formula, space group, theory, remark, density of states within about 0.4 eV of the Fermi level [states/eV per atom]
monoclinic CuZn2O3, "Cm, No. 8", RPBE, doubtful, 0.537